Computed values

We ran PET-OMAD-S (machine-learned potential) on monoclinic Be4SO3 in Cm, #8 and found that its volume is 8.6 Å³ per atom.
We ran LDA on orthorhombic TiSi3C4 in Pmm2, #25 and found that its volume is 10.7 Å³ per atom.